First-principles data

Within DFT-PBE, Mg2Zn2S3Se [Amm2] is found to have an effective mass of electrons of 0.20 mₑ. Sn2ZnGeO4 [Cm] was studied in DFT-PBEsol, where its effective mass of electrons equals 0.51 mₑ. A two-dimensional structure of BiSnSbTe4 (biaxial in-plane strain ε = +2%) was studied in DFT-PBEsol, where its effective mass of electrons equals 0.09 mₑ. Within DFT (LDA), theta-Al2O3 (-1.6% strain applied along the [010] axis) is found to have an effective mass of electrons of 0.40 mₑ. gallium aluminum nitride (Ga3Al5N8) [Cm] was studied in DFT-PBE, where its effective mass of electrons equals 0.27 mₑ. Within DFT (r2SCAN), magnesium scandium oxide (MgSc2O4) [I4/mmm] (lattice fixed to that of MgY2O4) is found to have an effective mass of electrons of 0.90 mₑ. NaCsH2O2 [Pm] was studied in DFT-PBEsol, where its effective mass of electrons equals 0.49 mₑ. Within DFT (LDA), CdCs2SeSO6 [R3m] (under an applied pressure of 1.5 GPa) is found to have an effective mass of electrons of 0.63 mₑ. Within WC, magnesium zinc oxide (MgZn3O4) [P3m1] (-0.8% (0001) biaxial strain) is found to have an effective mass of electrons of 0.20 mₑ. Within DFT-PBE, indium gallium aluminum nitride (InGaAlN3) [Cm] is found to have an effective mass of electrons of 0.16 mₑ. Within DFT-PBE, Cu3NbSe3S [R3m] (+1% biaxial strain in the (11-20) plane) (remark: doubtful) is found to have an effective mass of electrons of 1.14 mₑ. Within DFT-PBEsol, hafnium zirconium titanium oxide (HfZrTi2O8) [P2] (uniaxially strained by +1.5% along [010], zero transverse strain) is found to have an effective mass of electrons of 1.91 mₑ. indium scandium oxide (InScO3) [R3m] was studied in WC, where its effective mass of electrons equals 0.29 mₑ. Zn2PI [P3m1] was studied in PBE+D3(BJ), where its effective mass of electrons equals 0.18 mₑ. Sn3GeSi2N8 [Pm] (+1.6% (010) biaxial strain) was studied in PBE+D3(BJ), where its effective mass of electrons equals 0.22 mₑ. tantalum niobium vanadium oxide (TaNb2VO10) [Pm] was studied in PBEsol+U (remark: doubtful: the differences between the cells may be largely numerical noise or rounding), where its effective mass of electrons equals 1.46 mₑ.